DFT results

1. monoclinic In$_3$Ga$_3$Al$_2$As$_8$ (Pm): PBE (remark: doubtful: it includes the strain energy of another functional's geometry) mixing energy relative to Ga$_3$AlAs$_4$ and In$_3$AlAs$_4$ in the Pm structure 7.030 meV per atom